First-principles data

Task: estimate the r²SCAN+SOC result for Mo₃WO₁₂ (P1) ((001) plane strained biaxially by +3%).
Answer: mean atomic volume 13.5 Å³/atom